{"formula": "cadmium telluride", "case": "Ag_Cd–P_Te pair, q = +2, point group Cs", "xc": "PBEsol at r2SCAN's lattice", "remark": "the structure may be metastable in r2SCAN", "bond length P-Ag (at the defect, 64-site cell, one k-point) [Å]": 2.315}
{"formula": "hydroxylated monoclinic HfO2(-111), with 2.3 terminal OH and 2.3 bridging OH per nm²", "case": "band of the C-H stretch of CH3 bonded to Al and Hf (the lower in wavenumber of 2 such; one mode per cell) at the reacting site after the step O-H* + AlMe3 → O-AlMe2* + CH4, 1.3 nm² cell", "xc": "rev-vdW-DF2", "remark": "such values missed their lab check in r2SCAN+rVV10; the product may have lower forms", "harmonic wavenumber [cm-1]": 2863}
{"formula": "4H-silicon carbide", "case": "Al_Si–Cl_C pair, 4H polytype, charge -2, on the C site with 4 Si at 1.88 to 1.90 Å and the Si site with 4 C at 1.88 to 1.89 Å, atom: Al with 3 C at 1.92 to 1.93 Å and 1 Cl at 2.23 Å, part of the defect", "xc": "PBEsol ΔSCF on r2SCAN geometries", "remark": "such values missed their lab check, which had only other elements", "core-level Al 2p binding-energy shift (relative to Al on Si's site at charge -1) [eV]": 0.60}
{"formula": "gas-phase electron-impact dissociative ionization e + BH₂(NiPr₂) → BH₂⁺ + NiPr₂ + 2e", "xc": "B2GP-PLYP-D3(BJ)//ωB97X-D3(BJ)", "remark": "not checked against measurements", "thermochemical threshold energy at 0 K [eV]": 13.72}
{"formula": "Si dangling bond (Ge, O, Si back bonds) near the interface in HfO₂/SiO₂/Si₀.₇₅Ge₀.₂₅(001) strained to match Si", "case": "0.6 Å into the Si0.75Ge0.25 from interface 1, the upper (001) face of Si0.75Ge0.25 against SiO2, total charge 0, reaction: Si• + H2O → Si-OH + H", "xc": "r2SCAN+rVV10", "remark": "one path at one site in one model; the released atom ends up bonded, not free; an end point may not be fully relaxed; not checked against measurements", "energy of the transition state relative to the neutral dangling bond alone and H2O in the gas [eV]": 0.03}
{"formula": "gaseous tin tetrafluoride (SnF4)", "case": "F atom (bonded to Sn; one of 4 alike), isolated-molecule calculation", "xc": "all-electron r2SCAN ΔSCF on r2SCAN+rVV10 geometries", "core-level F 1s binding-energy shift (relative to F bonded to H in gaseous HF) [eV]": -1.39}
{"formula": "β-Si3N4", "sg": "P63/m", "case": "B on Si's site next to Mg on Si's site, in its lowest form at each charge", "xc": "HSE06", "remark": "the supercell may bias an open shell's anisotropy; not checked against measurements", "lowest principal value of the elastic dipole (positive if it expands the crystal) (charge 0) [eV]": -10.5, "middle principal value of the elastic dipole (positive if it expands the crystal) (charge 0) [eV]": 11.7, "highest principal value of the elastic dipole (positive if it expands the crystal) (charge 0) [eV]": 19.9}
{"formula": "cubic calcium fluoride", "case": "Hᵢ–Hᵢ pair, charge 0, D3d symmetry, local vibrational mode: the highest of 3, mainly a stretch of H-H", "xc": "PBEsol at r2SCAN's lattice", "harmonic wavenumber [cm-1]": 4279}
{"formula": "molybdenum disulfide", "case": "lattice S atom given an initial recoil energy, 2H, bonded to 3 Mo, 150 atoms at 0 K, r2SCAN+rVV10 lattice, kick [-0.11 -0.89 1 -0.55], 104° off bond, 1.1 Å impact parameter with the S atom 4.7 Å ahead", "xc": "r2SCAN molecular dynamics", "remark": "not checked against measurements", "threshold displacement energy (for any lasting damage) [eV]": 13.7, "threshold displacement energy (for a Frenkel pair, not necessarily of the struck atom) [eV]": 13.7}
{"formula": "tetragonal SrTiO3", "sg": "I4/mcm", "case": "vacancy of O next to interstitial H, charge +1, on the O site with 2 Ti at 1.96 Å and 4 Sr at 2.67 to 2.85 Å, atom: O with 2 Ti at 1.85 to 2.02 Å and 4 Sr at 2.71 to 2.85 Å, 3.9 Å from the defect", "xc": "r2SCAN", "remark": "the H fills the vacancy", "Bader charge of O (ground state) [e]": -1.28, "change in the Bader charge of O (from the perfect crystal) [e]": 0.03}
{"formula": "Cu2O", "sg": "Pn-3m", "case": "Cl on O's site next to N on O's site, charge 0, Cs symmetry, local vibrational mode: the highest of 2 found about its light atoms", "xc": "PBEsol at r2SCAN's lattice", "remark": "its lab check passed, but had no case like this; the structure may be metastable in r2SCAN", "harmonic wavenumber [cm-1]": 702}
{"formula": "α-quartz SiO₂(0001) with a bare, siloxane-reconstructed surface", "case": "etch step (*O)2SiF2 + HCl(g) → (*O)SiClF2 + *OH (HCl breaking the Si-O back bond; once the site has reacted with 2 HF), cell area 1.44 nm²", "xc": "r2SCAN+rVV10", "zero-point correction to the activation barrier (from the adsorbed state) [eV]": -0.04, "zero-point correction to the transition-state energy (relative to the separated reactants) [eV]": 0.00, "zero-point correction to the adsorption energy before reaction [eV]": 0.04, "zero-point correction to the reaction energy (from the separated reactants to the product) [eV]": 0.12}
{"formula": "CH₃CH₂OH adsorbed on the Rh(111) surface with 1.9 preadsorbed EtCp ligands per nm²", "case": "supercell area of 1.57 nm²", "xc": "r2SCAN+rVV10//rev-vdW-DF2", "remark": "the same calculation in rev-vdW-DF2 missed its lab check on clean surfaces; the slab's lower magnetic state isn't used", "adsorption energy (negative if bound) [eV]": -0.63}
{"formula": "S-doped 2H-MoTe₂ (P63/mmc) with 2.08% of Te sites substituted (5.4×10²⁰ cm⁻³)", "case": "layered bulk crystal, periodic neutral dopants, pristine r2SCAN+rVV10 cell, no SOC", "xc": "TASK on r2SCAN+rVV10 geometries", "remark": "the same calculation in HSE06 missed its lab check", "calculated change in the band gap on doping (between the host-like band edges) [eV]": -0.020}
{"formula": "SiH₃N(CH₃)₂(ads) → SiH₂N(CH₃)₂(ads) + H(ads) on WSi₂(112) (tetragonal, Si termination, Cl precoverage 8.0 nm⁻²)", "case": "supercell area of 1.24 nm²", "xc": "r2SCAN+rVV10//rev-vdW-DF2", "remark": "the same calculation in rev-vdW-DF2 missed its lab check on clean surfaces' barriers; the surface itself rearranges; the layer has a lower arrangement that the search missed; may include a further rebuilding of the surface", "activation barrier from the adsorbed reactant [eV]": 1.58}
{"formula": "a Ga dangling bond (backed by two As and one O) near the interface of Al2O3 on cation-terminated In0.5Ga0.5As(001)", "case": "0.5 Å into the In0.5Ga0.5As from interface 1, the upper cation-terminated (001) face of In0.5Ga0.5As against Al2O3, total charge 0, reaction: Ga• + HF → Ga-F + H", "xc": "HSE06", "remark": "one path at one site in one model; the released atom ends up bonded, not free; an end point may not be fully relaxed; more than one step, with one saddle converged; the path dips below its start; the reactants have a lower arrangement; not checked against measurements", "forward barrier [eV]": 0.75}
{"formula": "one Nb atom filling a single Si vacancy 2.1 Å beneath the Sc-terminated (010) facet of ScSi", "case": "c shortest, b longest axis, Nb relaxes away from the substitutional position", "xc": "rev-vdW-DF2", "remark": "a host atom moved far off its site", "height of Nb above the clean surface's top atoms [Å]": -1.39, "displacement of Nb from the lattice site [Å]": 1.02, "distance from Nb to the nearest Si [Å]": 2.58, "distance from Nb to the nearest Sc [Å]": 2.71, "Bader charge of Nb [e]": -0.64, "largest displacement of a host atom [Å]": 1.39}
{"formula": "amorphous InGaZnO₄ with 6.9 OH/nm²", "case": "band of the O-H stretch of weakly hydrogen-bonded OH bonded to Ga and In (one mode per cell) at the reacting site after the step O-H* + O-SiMe2(NMe2)* → (O)2SiMe2* + HNMe2 (earlier: SiMe2(NMe2)2 binds at O-H and loses NMe2 as HNMe2), 1.2 nm² surface cell", "xc": "r2SCAN+rVV10", "remark": "not checked against measurements; one small patch, and a learned potential made the glass; the product may have lower forms", "infrared intensity (per cell, field normal to the surface) [km/mol]": 24}
{"formula": "adsorbed Ti atom on suspended monolayer SnSe with the puckered, black-phosphorus-like structure", "xc": "HSE06", "remark": "the same atoms are lower as another defect; such values missed their lab check", "transition level above valence band (+1/0) [eV]": 0.85, "transition level below conduction band (+1/0) [eV]": 0.75, "transition level relative to the vacuum level (+1/0) [eV]": -3.93, "transition level above valence band (0/-1) [eV]": 1.26, "transition level below conduction band (0/-1) [eV]": 0.34, "transition level relative to the vacuum level (0/-1) [eV]": -3.52}
{"formula": "amorphous oxide with a metal composition of In:Ga:Zn = 1:2:1", "case": "O atom (bonded to 2 In and 2 Ga; 3.04 Å from the defect) at an O vacancy holding one H (charge -1; as H on metal; the missing O was bonded to 1 In, 1 Ga and 1 Zn; nearest metals In at 1.6 Å, Zn at 1.9 Å, Ga at 2.1 Å, Ga at 3.1 Å and Ga at 3.3 Å)", "xc": "LAK on r2SCAN geometries", "remark": "such values missed their lab check; a learned potential made the glass; it may ionize in a larger cell; metals trap two of the electrons, and in HSE06 such forms are almost never as stable as charge +1; includes a lasting rearrangement of the glass", "quadrupole coupling C_Q of ¹⁷O [MHz]": 2.58}
{"formula": "Ir(Me-amd)(CO)2 adsorbed on Ir(111) precovered with 23.0 B per nm²", "case": "1.61 nm² cell, Me-amd: N,N'-dimethylacetamidinate", "xc": "optB88-vdW//rev-vdW-DF2", "remark": "the same calculation in rev-vdW-DF2 missed its lab check on clean surfaces; the layer has a lower arrangement that the search missed; the search may have missed a lower arrangement of the layer", "adsorption energy (negative if bound) [eV]": -3.19}
{"formula": "amorphous oxide with a metal composition of In:Ga:Zn = 2:1:3", "case": "Zn atom (bonded to 4 O; 2.79 Å from the defect) at an O vacancy (charge 0; the missing O was bonded to 3 In and 1 Zn; nearest metals In at 1.9 Å, Zn at 2.3 Å, In at 2.4 Å, In at 2.5 Å and Zn at 2.8 Å)", "xc": "r2SCAN", "remark": "not checked against measurements; a learned potential made the glass; it may ionize in a larger cell; with the core hole its sign may differ", "initial-state Zn 1s binding-energy shift (relative to its element's mean in the defect-free film) [eV]": -0.16, "initial-state Zn 1s binding-energy shift (relative to the same atom without the defect) [eV]": 0.02}
{"formula": "pristine TiN(100)", "case": "ordered monolayer of the carboxylic acid C12H25NO2 (R-COOH → RCOO* + ½ H2, R = 11-aminoundecyl), surface density 4.48 molecules per nm², 2 in each cell", "xc": "optB88-vdW on rev-vdW-DF2 geometries", "remark": "not checked against measurements; noisy by about 0.05 eV", "work function of the uncoated surface [eV]": 3.18}
{"formula": "diamond-cubic Ge", "sg": "Fd-3m", "case": "S on Ge's site next to interstitial F, net spin 1 μB at charge 0 and 0 μB at charge -1", "xc": "HISS", "remark": "one charge is never the lowest (negative U); it has rearranged away from the named sites; one vibration describes it poorly; such values missed their lab check", "Huang Rhys factor (charge 0, from the geometry of charge -1)": 41, "effective phonon energy (charge 0, along the 0/-1 configuration coordinate) [meV]": 12, "effective phonon energy (charge -1, along the 0/-1 configuration coordinate) [meV]": 15, "emission width at 0 K (hole capture at charge -1) [eV]": 0.14}
{"formula": "amorphous GaZnO_x (Ga/Zn = 2/1)", "case": "O atom (bonded to 4 Ga; to 3 Ga without the defect; 3.50 Å from the defect) at an O vacancy holding one H (charge -1; as H on metal; the missing O was bonded to 3 Ga; nearest metals Ga at 1.6 Å, Ga at 1.7 Å, Ga at 2.2 Å, Zn at 3.3 Å and Ga at 3.5 Å)", "xc": "HSE06 on r2SCAN geometries", "remark": "such values missed their lab check; a learned potential made the glass; metals trap two of the electrons", "quadrupole coupling C_Q of ¹⁷O [MHz]": 3.19}
{"formula": "vitreous TiSi₂O₆", "case": "one HCl molecule", "xc": "r2SCAN+rVV10", "remark": "not checked against measurements; a learned potential made the glass; for the intact gas, which may also react with the glass; in some cells counted from a lower form of the glass", "solution energy at the lowest site (from the free gas, negative if bound, median over 5 cells) [eV]": -0.46, "solution energy at the lowest site with zero-point energy (from the free gas, negative if bound, median over 5 cells) [eV]": -0.41}
{"formula": "wurtzite-structure AlN containing 12.5 at.% strontium and 12.5 at.% germanium relative to total cations", "case": "stress-free, single Al₃₆Sr₆Ge₆N₄₈ special quasirandom structure, collective polarization reversal through the hexagonal-BN-like intermediate", "xc": "r2SCAN", "remark": "not checked against measurements", "switching barrier [meV per formula unit]": 351.4, "energy of the reversed state relative to the start, with the dopants left in place [meV per formula unit]": -11.7, "spontaneous polarization (half the charge switched along c) [μC/cm²]": 126.7}
{"formula": "PtAl2", "sg": "Fm-3m", "case": "free-standing 1.05 nm diameter [110] nanowire, 21 atoms per repeat, as Al14Pt7", "xc": "r2SCAN", "remark": "this method missed its lab check on elements' work functions; partly reconstructed from the ideal cut", "work function [eV]": 4.27}
{"formula": "hydrogenated a-SiC containing 42 atom % H (Si₄₀C₄₄H₆₀ supercell)", "case": "reaction Si-H + HBr → Si-Br + H2 of one molecule with one Si-H bond, for one typical Si–H bond of length 1.48 Å, with Si bound to 1 H and 3 C and the departing H bound to 1 Si", "xc": "r2SCAN on r2SCAN+rVV10 geometries", "remark": "not checked against measurements; the glass is a bond-switching model", "energy of the molecule beside the bond before it reacts (relative to the free gas and the empty glass) [eV]": 0.87}
{"formula": "O vacancy with 2 added H atoms near the monoclinic HfO₂(001)/amorphous SiO₂ interface", "case": "d_int = 6.2 Å (in a-SiO₂, from interface #1)", "xc": "TASK", "remark": "one site in one model; a metastable level in HSE06; the passivant doesn't stay bonded at the defect; includes a wider rearrangement of the stack; an unsure charge correction; its depth differs with its charge; the same calculation in HSE06 missed its lab check", "transition level above valence band of monoclinic HfO2 (+4/+2) [eV]": 3.13}
{"formula": "amorphous-phase Ga₂O₃", "case": "O atom (bonded to 3 Ga; 2.74 Å from the defect) (the higher in coupling of 2 such) at interstitial H (charge -1; as H on metal; nearest metals Ga at 1.6 Å, Ga at 1.8 Å, Ga at 2.8 Å, Ga at 2.8 Å and Ga at 3.0 Å)", "xc": "LAK on r2SCAN geometries", "remark": "such values missed their lab check; a learned potential made the glass; usually not the lowest form at this charge; includes a lasting rearrangement of the glass", "quadrupole coupling C_Q of ¹⁷O [MHz]": 5.84}
{"formula": "rocksalt CaO with 1 Ca replaced by Ba in a supercell of 16 formula units", "case": "stress-free, space group Im-3m", "xc": "r2SCAN+rVV10", "remark": "not checked against measurements", "mean bond length of Ca [Å]": 2.405, "shortest bond of Ca [Å]": 2.275, "effective coordination number of Ca": 5.9, "largest displacement of Ca from its ideal site [Å]": 0.04, "mean bond length of Ba [Å]": 2.558, "shortest bond of Ba [Å]": 2.558}